RhSn4(1 0 1) slab (P4/nbm), 8.5 Å film by PBEsol => surface energy 0.78 J/m2
BaSbAs (P2_1/m) by HSE06 (remark: doubtful: it includes the strain energy of another functional's geometry) => formation energy -0.88 eV/atom
HfRhAs (Pnma), P substituting for As, 1 in 8 by PBEsol => substitution energy -0.85 eV
TaNi3(0001) slab (R-3m), 6.4 Å film by PBEsol => surface energy 2.50 J/m2
Hf2Zr3C2N3(1 1 0) slab (I4/mmm), 9.2 Å film by r²SCAN => density of states within about 0.2 eV of the Fermi level 0.191 states/eV per atom
Hf4GaGeC2 (P-6m2), fluorine dopant on a carbon site (FC), 1 in 8 by PBEsol => substitution energy -0.08 eV
SnPt3S8, sheet by HSE03+SOC => ionization energy 6.67 eV
ScNiCu(1 0 0) slab (Cmcm), 5.9 Å film by r2SCAN+rVV10 => surface energy 1.97 J/m2
Pd8Sn(1 1 0) slab (I4/mmm), 17.6 Å film by vdW-DF-C09 => work function 5.03 eV
HfCoIn5 (P4/mmm), Al substituting for In (12-fold site), 1 in 20 by rev-vdW-DF2 (remark: doubtful: it includes the strain energy of another functional's geometry) => substitution energy -0.17 eV
MgZn7S5Se3 (P3m1), neutral selenium vacancy defect (VSe) (site 2 of 3), 48-atom cell by HSE06 => computed widest gap near the Fermi level 2.459 eV, computed gap between filled and empty levels 2.459 eV
NbRhSi (Pnma), Au substituting for Rh, 1 in 8 by optB88-vdW (remark: doubtful: it includes the strain energy of another functional's geometry) => substitution energy 1.43 eV
Li2NiCu9 (P-3m1) by HSE06 => formation energy 0.00 eV/atom
NiPtSi4 (P4/mmm) by MACE-MPA-0 (machine-learned potential) => volume 15.0 Å³/atom
ZrTi2VN4 (F222), neutral N vacancy (next to 3 Ti, 1 V and 2 Zr), 32-atom cell, from the pure elements by PBEsol => formation energy 2.60 eV
InGaPAs (P2), Pb substituting for In (site 1 of 2), 1 in 6 by PET-OMat-S+D3(BJ) (machine-learned potential) => substitution energy 1.21 eV
PdNi2Sn4(0 0 1) slab (C2/m), 5.1 Å film by PBEsol => computed band gap 0.00 eV
L12 Ni3Si, iridium dopant on a nickel site (IrNi), 1 in 24 by r²SCAN => substitution energy 0.38 eV
BaCuNiP4 (I-4m2) by PBEsol => density of states within about 0.4 eV of the Fermi level 0.245 states/eV per atom, energy of mixing from BaNi2P4 and BaCu2P4 in the I4/mmm structure -14.65 meV/atom
NbPt4Pd2, film with its surfaces parallel to the (110) planes, about 11 Å thick (on the ordered crystal's own axes) by HSE06 => computed band gap 0.00 eV
SnGeTe3(0 1 0) slab (Ima2), 12.6 Å film by HSE12 => computed band gap 0.00 eV
ZnCuSn2O6 (R3) by HSEsol => largest spin moment on one atom 0.671 μB
TaNb14Sn (P4/mmm), neutral niobium vacancy defect (VNb) (site 1 of 5), 32-atom cell by r2SCAN+SOC => density of states within about 0.4 eV of the Fermi level 1.097 states/eV per atom
Fe2PtNi (I4/mmm), aluminum dopant on an iron site (AlFe), 1 in 16 by PBEsol (remark: doubtful) => substitution energy -1.34 eV
Mn2CoAl (F-43m), Li substituting for Co, 1 in 8 by PBEsol+DMFT => largest lasting moment of a d shell in the paramagnet 3.320 μB, largest instantaneous moment of a d shell 3.534 μB
CaAsP2 (P-1), neutral arsenic vacancy defect (VAs), 32-atom cell, from the pure elements by r2SCAN-L (remark: doubtful: it includes the strain energy of another functional's geometry) => formation energy 1.14 eV
YAuSi(0 0 1) slab (Pnma), 11.6 Å film by r²SCAN (remark: doubtful: it includes the strain energy of another functional's geometry) => surface energy 1.64 J/m2
Ti3Ni5(1 1 0) slab (P4/mmm), 4.3 Å film by HSE06 => computed band gap 0.00 eV
GeSi3C (R-3m), neutral germanium antisite on the silicon site (GeSi) (site 1 of 3), 40-atom cell by GFN1-xTB (tight binding) => density of states within about 0.4 eV of the Fermi level 0.098 states/eV per atom
KTlO2(11-20) slab (R-3m), 8.6 Å film by PBEsol => ionization energy 4.70 eV
Ta3TeI7 (P6_3mc), nanosheet, 1 layer by HSE06+D3(BJ) (remark: doubtful) => ionization energy 5.68 eV
RuCu2Al3(1 0 1) slab (P4/mmm), 14.2 Å film by r2SCAN+rVV10 => work function 4.56 eV